Simulation summary

PBEsol ΔSCF on r²SCAN+rVV10 geometries predicts that a C atom (bonded to 3 H and N; one of 8 alike) of intact adsorbed Sn(NMe2)4 on hydroxylated monoclinic HfO2(-111) surface (2.3 terminal OH/nm², 2.3 bridging OH/nm²) (adsorbate coverage of 0.76 per nm²) (remark: its lab check passed, but had no case like this; at best metastable, as a reacted form is lower) has a C 1s core-level binding energy (CLBE, from the surface's pre-adsorption vacuum level, aligned to one measured peak) of 290.38 eV. ωB97X-D3(BJ) gives the reactant complex of the gas-phase protolysis WHCp2F + HF → WCp2F2 + H2 (singlet) an internuclear distance R(H–H) of the bond created by the reaction of 3.80 angstrom and a MBO(H–H) for the bond made in the reaction of 0.00. optB86b-vdW on r²SCAN geometries gives Zn solute in hexagonal HfB2 [P6/mmm] (rich limits from the elemental reference phases or the onset of spontaneous vacancy formation, neglecting secondary compound phases) (remark: the same calculation in r2SCAN missed its lab check; may not be converged with the cell's size; this route is in doubt) a Q (V_Hf mechanism, equilibrium, Hf-rich, from the most stable site) of 12.80 eV and an activation energy for Hf-vacancy-mediated diffusion at equilibrium under B-rich conditions, referenced to the most stable site of 6.65 eV. r²SCAN on r²SCAN+rVV10 geometries predicts that a surface Ta atom (bonded to 5 N and H, and to C of the adsorbate; 0.7 Å below the adsorbate-free surface's top heavy atom; one of 2 alike) beside intact adsorbed GaMe3 on clean, distorted cubic TaN(100) surface (adsorbate coverage of 0.65 per nm²) (remark: the thin slab distorts; the surface is metastable, as it has a lower form) has a Bader charge on Ta in the ground state of 1.84 e and a final-state Bader charge of Ta, including the core-hole charge of 1.34 e. r²SCAN+rVV10 predicts that one Sn adatom on a bare (010)-oriented NiSi surface (Pnma cell with its shortest axis along b) (remark: this method missed its lab check on barriers; probably depends on the cell's size; the thin slab distorts; the surface is metastable, as it has a lower form) has a minimum activation energy for surface diffusion by hopping of 0.724 eV and an adatom migration barrier for hopping in the second most favorable direction of 0.821 eV. DFT (r2SCAN) predicts that Sb_Sn-doped Zn2SnO4 (P4122) at 12.5% site fraction, 1.5×10²¹ Sb/cm³ (neutral dopants arranged periodically, fixed undoped r2SCAN cell, without spin-orbit interaction) (remark: the same calculation in HSE06 missed its lab check) has a calculated doped-minus-undoped band gap difference using the host-like band edges of -0.101 eV. B3LYP-D4/C-PCM with 12 explicit outer waters gives the water-solvated [Ce(C10H12N2O8)(H2O)2] complex (dodecahedral, singlet, ligand bound by 2 amine N and 4 carboxyl O; ligand, in any protonation state: ethylenediaminetetraacetate) an average bond distance between Ce and the carboxyl O of the ligand of 2.293 angstrom, an average Ce–N(amine) bond length of 2.707 angstrom, an average cerium–water bond length of 2.428 angstrom, a n_HB donated to outer-shell waters of 4 and a no. of H-bonds accepted from outer H₂O of 7. r²SCAN on HSE06 geometries predicts that S_{O}-C_{Si} in α-quartz SiO2 [P3221] (charge +1, spin 1/2, about C1 symmetry, nucleus: O with 2 Si at 1.61 Å, 3.29 Å from the atom with the most spin) (remark: in a test radical the isotropic part was over 25% off the all-electron value) has a ¹⁷O Fermi contact term of -8.57 MHz and an anisotropic ¹⁷O hyperfine coupling constant b (A∥ = a + 2b) of -2.23 MHz. LAK on r²SCAN geometries gives an O atom (bonded to 2 Ga and 1 Zn; 3.72 Å from the defect) at interstitial H (charge -1; as a hydroxyl; nearest metals Ga at 2.4 Å, Ga at 2.4 Å, In at 2.8 Å, Ga at 2.9 Å and Ga at 3.0 Å) in amorphous In-Ga-Zn oxide (In:Ga:Zn = 1:2:1) (remark: such values missed their lab check; a learned potential made the glass; it may ionize in a larger cell; metals trap two of the electrons, and in HSE06 such forms are almost never as stable as charge +1; includes a lasting rearrangement of the glass) an oxygen-17 quadrupolar coupling C_Q of 5.48 MHz. RPBE//rev-vdW-DF2 gives the elementary step Ru(acac)2(CO)2* → Ru(CH3C(O)CHC(CH2)O)(acac)(CO)2* + H* on Ru(0001) with 23.9 B nm⁻² preadsorbed (1.59 nm² cell, acac: acetylacetonate) (remark: the surface itself rearranges; the search may have missed a lower arrangement of the layer; the reactant is unbound in this method, so this means little) an activation energy from the adsorbed reactant of 1.52 eV. LAK on r²SCAN geometries predicts that an In atom (bonded to 4 O; to 5 O without the defect; 3.82 Å from the defect) at an O vacancy with one H 2.9 Å away (charge -1; as H on metal; the missing O was bonded to 1 Ga and 2 Zn; the metals nearest to the vacant site are Ga at 1.5 Å, Zn at 1.7 Å, Zn at 1.8 Å, Zn at 2.7 Å and Ga at 3.3 Å) in amorphous oxide with a metal composition of In:Ga:Zn = 1:3:6 (remark: such values missed their lab check, which had only other elements; a learned potential made the glass; metals trap two of the electrons, and in HSE06 such forms are almost never as stable as charge +1) has a nuclear quadrupole interaction constant C_Q(¹¹⁵In) of -279 MHz. RPBE//rev-vdW-DF2 predicts that AlH(CH3)2_ads → Al(CH3)2_ads + H_ads on aluminum-terminated NiAl(100) has an activation energy from the adsorbed reactant of 0.42 eV and a saddle-point energy with respect to the gaseous reactant of -1.05 eV. PBEsol + spin-orbit coupling + Landauer transport gives Ru at the Σ3 (112)[1-10] symmetric tilt grain boundary (coherent twin) in bcc W (substituted for W, areal solute concentration 1.36 atoms/nm²) (remark: the same calculation in r2SCAN missed its lab check on pure metals' clean boundaries; the functionals differ widely on the added resistance; may not be converged) a change in specific resistance relative to the clean grain boundary of -0.030 fΩ m², an areal resistance of 1.16 fΩ m², a mean electron reflection probability of 47.5 % and a Landauer–Büttiker conductance per unit area of 0.4106 ×10¹⁵ S/m². r²SCAN ΔSCF on r²SCAN+rVV10 geometries predicts that a C atom (in C7H9Mn; bonded to 2 H and 2 C) of the adsorbed product of the step Si-H* + Mn(EtCp)2 → Si-Mn(EtCp)* + EtCpH on H-terminated Si(100)-(2×1) (one H per dimer atom) (adsorbate coverage of 0.85 per nm²) (remark: not checked against measurements; the free molecule's spin state is unsure; the product may have lower forms) has a ΔE_B(C 1s) relative to C bound to 4 H in CH4(g) of -0.81 eV, a C 1s BE shift, initial-state part (reference: C bonded to 4 H in gas-phase CH4) of 1.37 eV and a final-state component ΔE_final of the C 1s shift from C bonded to 4 H in CH4 gas of -2.18 eV. r²SCAN+rVV10//rev-vdW-DF2 predicts that CHCHC on the Al-terminated (10-11) surface of Ni2Al3 (remark: the same calculation in rev-vdW-DF2 missed its lab check) has a formation energy ΔE_f with respect to gaseous CH4 and H2 of 3.46 eV. rev-vdW-DF2 gives the reaction AlH(CH3)2* → Al(CH3)2* + H* on Al/Co-terminated CoAl(110) precovered with 6.6 CH3 per nm² (0.91 nm² cell) (remark: this method missed its lab check on clean surfaces' barriers; the layer rearranges into a higher form than its reference, and a lower one may exist; an adsorbed state may be short-lived) a reverse activation energy relative to the separately adsorbed products of 0.11 eV. hybrid DFT (HSE06) gives an O vacancy near the interface of HfO2 on GaN(0001) (1.9 Å into the amorphous HfO2 from interface 2, the N face, (000-1), of GaN against HfO2, at a site bonded to 2 Hf) (remark: one site in one model) a total spin magnetisation in charge state +2 of 0.00 μ_B and a minimum Hf–Hf distance across the vacancy (q = +2) of 3.47 angstrom. optB86b-vdW on r²SCAN geometries gives vacancy-mediated migration of tin in cubic NiSi2 [Fm-3m] (substitutional on the Si site, paired with V_Si) (remark: not checked against measurements; an upper bound; activation energies built on it missed their lab check) a barrier to long-range 3D migration of 1.28 eV and a maximum saddle-point energy of the dopant-moving jumps, with the lowest dopant–vacancy pair as zero of 0.62 eV. r²SCAN+rVV10//rev-vdW-DF2 predicts that CH3 adsorbed on Si-terminated MnP-type RhSi(011) (axes b < a < c) precovered with 4.4 CH2CHCH2 per nm² (1.58 nm² cell) (remark: the same calculation in rev-vdW-DF2 missed its lab check on clean surfaces; the layer rearranges into a higher form than its reference, and a lower one may exist) has an adsorption energy E_ads (negative = bound) of -1.88 eV and a weakening of adsorption relative to the clean surface (positive if weaker) of 0.71 eV. DFT (r2SCAN) gives Ga at the [-111] Σ13 (431) symmetric tilt grain boundary in bcc Mo (1 solute atom per 1.01 nm²) (remark: not checked against measurements) a segregation energy to the free surface, referenced to a substitutional solute in bulk Mo, most favourable site on either fracture surface (negative favours segregation) of -1.56 eV. HSE06 ΔSCF on r²SCAN geometries gives V_{S}-Al_{Zn} in sphalerite (ZnS) (charge -1, atom: Zn with 3 S at 2.44 to 2.95 Å and 1 Al at 2.49 Å, 1.7 Å from the defect) (remark: such values missed their lab check, which had only other elements) an E_B(Zn 2p) − E_B(Zn 2p, perfect crystal) of -0.71 eV. r²SCAN ΔSCF on r²SCAN+rVV10 geometries gives an N atom (in C16H41N4Ta; bonded to 2 C and Ta) of reacted Ta(NtBu)(NEt2)3 (turned into C16H41N4Ta (with H2 from the slab, on O)) on a-Al2O3 functionalized with OH at 7.2 groups/nm² (adsorbate coverage of 0.45 per nm²) (remark: not checked against measurements; one small patch, and a learned potential made the glass; the surface is metastable, as it has a lower form; other products may be lower) a ΔBE N 1s (ref. N bonded to 2 C and Ta in gaseous Ta(NtBu)(NEt2)3) of 0.74 eV, an initial-state part of the N 1s shift (relative to N bonded to 2 C and Ta in gaseous Ta(NtBu)(NEt2)3) of 1.39 eV and a final-state (screening) part of the N 1s shift (relative to N bonded to 2 C and Ta in gaseous Ta(NtBu)(NEt2)3) of -0.65 eV. HSE06 ΔSCF on r²SCAN+rVV10 geometries gives a surface Zn atom (bonded to 3 O, and to O of the adsorbate; level with the adsorbate-free surface's top heavy atom; Zn-O 1.93 to 2.07 Å, Zn-adsorbate O 1.94 Å) beside reacted HCOOH (split into CHO2 (on Zn) and H (on O)) on bare wurtzite ZnO(10-10) (coverage 0.75 per nm²) (remark: other products may be lower) a ΔE_B(Zn 2p3/2) relative to the substrate line of 0.67 eV. r²SCAN+rVV10//rev-vdW-DF2 gives the surface reaction HCOOH_ads → CHOH_ads + O_ads on single-crystal Rh(100) (remark: the same calculation in rev-vdW-DF2 missed its lab check) an activation energy from the adsorbed reactant of 0.82 eV and a saddle-point energy with respect to the gaseous reactant of -0.15 eV. PBE0-D3(BJ)/SMD//B3LYP-D4 predicts that In-O bond breaking by H2O in the water-solvated InF2(H2O)-OIn(OH)2(H2O) cluster model of In2O3 (+3 explicit H2O, pure H2O, hydrolysis) (remark: this method missed its lab check; includes the metal's uptake of water; the metal may hold too few waters; forms with a further bridge, which can be much lower, were left out) has a G_rel of the reactant complex (RC) at 25 °C, with the infinitely separated reactants set to zero of -60.7 kJ/mol, an activation free energy ΔG‡ for breaking the In-O bond at 25 °C (referenced to infinitely separated reactants) of -23.3 kJ/mol and a free energy of the product complex with respect to the isolated reactants at 25 °C of -32.1 kJ/mol. optB86b-vdW on r²SCAN geometries gives Hf_{Zr} in cubic ZrN [Fm-3m] (remark: not checked against measurements) a dissolution energy of Hf with elemental bulk Hf and Zr as reference states of 0.10 eV. DFT (PBEsol) gives Rh_{Ga} in monoclinic Ga2O3 (octahedral Ga site, neutral charge state) a smallest eigenvalue of the on-site force-constant matrix of Rh of 31.5 eV/Å², a Rh self-force constant in the principal direction of intermediate stiffness of 37.8 eV/Å² and an on-site force constant of Rh along the stiffest direction of 39.2 eV/Å². PBEsol on rescaled r²SCAN geometries gives Br trapped at a vacancy of Au in AuAl2 [Fm-3m] (Br next to 8 Al, including the vacancy's formation, Br taken from Br2 gas, removed Au referred to the pure element) (remark: not checked against measurements) a solution energy without ZPE correction of 2.75 eV and an energy of dissolution (r2SCAN ZPVE included) of 2.75 eV. HSE06 (relaxed in HSE06) + transition-state theory with r²SCAN prefactors gives Cl on O's site in amorphous In-Ga-Zn oxide (In:Ga:Zn = 1:3:2) (mean over sites) (remark: a learned potential made the glass; not checked against measurements; a lower hop is often missed; one hop doesn't show how mobile it is) a log10(rate/s⁻¹) of the lowest-barrier Cl hop to a new site, q = +1, T = 100 °C of -5.9, a log10(rate/s⁻¹) of the lowest-barrier Cl hop to a new site, q = +1, T = 250 °C of -0.5 and a log10(rate/s⁻¹) of the lowest-barrier Cl hop to a new site, q = +1, T = 400 °C of 2.5. DFT (r2SCAN) predicts that an O atom (bonded to 4 Zn; 3.99 Å from the defect) at an O vacancy (charge +2; the missing O was bonded to 2 Ga and 1 Zn; nearest metals Ga at 1.9 Å, Zn at 2.2 Å, Zn at 3.3 Å, Zn at 3.5 Å and Zn at 3.5 Å) in amorphous gallium-zinc oxide (1:5 Ga:Zn) (remark: not checked against measurements; a learned potential made the glass; includes a lasting rearrangement of the glass; without the cell's charged background, about 0.2 eV higher per unit of positive charge; with the core hole its sign may differ) has an initial-state O 1s binding energy relative to the average for oxygen in the defect-free film of 0.00 eV and an initial-state O 1s core-level binding energy shift relative to the same atom in the defect-free structure of 0.05 eV. RPBE//rev-vdW-DF2 predicts that HI* dissociation into H* and I* on CH2CHCH2-covered Ir(111) (CH2CHCH2 coverage 2.9 nm⁻²) (slab area 1.03 × 10⁻¹⁴ cm² per cell) (remark: any barrier to entering the layer is left out; no saddle, as the path falls straight to the products) has an energy of the highest point on the proposed path relative to the gas-phase reactant of 0.27 eV. B3LYP-D4/C-PCM with no outer waters predicts that the water-solvated [VO(C4H4O6)(OH)(H2O)2] complex (distorted octahedral, singlet, ligand bound by 1 alcohol O and 1 carboxyl O, protonated at alcohol O and carboxyl O; ligand, in any protonation state: L-tartrate) has a largest harmonic wavenumber of 3834 cm-1.